We ran DFT-r2SCAN on Ti3Cu4 (I4/mmm) (+1% uniaxial strain along [001]) and found that its net magnetization is 0.07 μ_B/atom.